Calculated properties

Crystal, Functional, Remark, log10 of the forward rate constant in s⁻¹ at 200 °C, log10 of the forward rate constant in s⁻¹ at 300 °C, log10 of the forward rate constant in s⁻¹ at 400 °C, Base-10 logarithm of the per-site reverse rate constant in s⁻¹ at 300 °C and unit coverages
splitting of surface-bound Ta(CH₃)₃(NH)Cl₂ into surface-bound Ta(CH₃)₃Cl₂ and NH on the nitrogen-terminated (10-11) face of the epsilon phase of TaN, harmonic transition-state theory on r2SCAN+rVV10//rev-vdW-DF2, "the same calculation in rev-vdW-DF2 missed its lab check on barriers; no saddle, and the path may rise further", -8.3, -4.5, -1.9, -15.0